r2SCAN gives an α-In2Se3-type monolayer of Al2Se2Te (Se-Al-Te-Al-Se from the bottom) (in a form that is polar, but stacked as AbBaC, on the polar form's lattice) (remark: not checked against measurements) an energy relative to the polar form of -15.12 meV per 5-atom cell. r2SCAN predicts that In2S2Se quintuple layer of α-In2Se3 type (Se-In-S-In-S from the top) (the polar form is the one with its fourfold metal below, in a form with sixfold metals and the middle anion off-centre, on its own relaxed lattice) (remark: not checked against measurements) has an energy relative to the polar form of 32.33 meV per 5-atom cell. r2SCAN predicts that an α-In2Se3-type monolayer of AlInSSe2 (Se-Al-S-In-Se from the bottom) (the polar form is the one with its fourfold metal below, in a form with the polarity reversed, on its own relaxed lattice) (remark: not checked against measurements) has an energy relative to the polar form of 345.91 meV per 5-atom cell. r2SCAN+rVV10 predicts that α-In2Se3-like monolayer Al2O3 (lowest form kept from a search in a 3×1 cell, on the polar form's lattice, space group Cm) (remark: not checked against measurements; only roughly relaxed, and may have returned to the polar or another known form) has an energy relative to the polar form of -203.00 meV per 5-atom cell, a magnitude of the vacuum-level difference across it of 1.21 V and a height difference h between the uppermost and lowermost atomic planes of 5.32 Å. LDA predicts that an α-In2Se3-type monolayer of In2Se3 (in a form with sixfold metals and the middle anion off-centre, on its own relaxed lattice) (remark: not checked against measurements) has an energy relative to the polar form of -44.20 meV per 5-atom cell. r2SCAN predicts that α-In2Se3-like monolayer In2S3 (at -4% biaxial strain, in a form with sixfold metals and the middle anion off-centre, on the polar form's lattice) (remark: not checked against measurements) has an energy relative to the polar form of -97.34 meV per 5-atom cell. r2SCAN gives an α-In2Se3-type monolayer of Ga2SeTe2 (Te-Ga-Se-Ga-Te from the bottom) (in a form with one fourfold metal, as in the polar form, but sheared, on its own relaxed lattice) (remark: not checked against measurements; the gap closes away from the polar form, so it's sensitive to the k-mesh; the polar form is unstable) an energy relative to the polar form of -8.87 meV per 5-atom cell. r2SCAN+rVV10 predicts that a monolayer of In2SSe2 adopting the α-In2Se3 structure, layer sequence Se–In–Se–In–S from top to bottom (polar form = fourfold metal below, reversed form = fourfold metal above, evaluated at the polar form's lattice) (remark: not checked against measurements) has an energy relative to the polar form of 6.80 meV per 5-atom cell and a V(top vacuum) − V(bottom vacuum) of 1.571 V. PBEsol predicts that an α-In2Se3-type monolayer of Ga2S3 (at +2% biaxial strain, in a form with both metals fourfold, on the polar form's lattice) (remark: not checked against measurements) has an energy relative to the polar form of 94.22 meV per 5-atom cell.